We ran DFT-r2SCAN on trigonal FePbAgF₆ in #163 and found that its largest single-site spin moment (m_max) is 4.280 μ_B.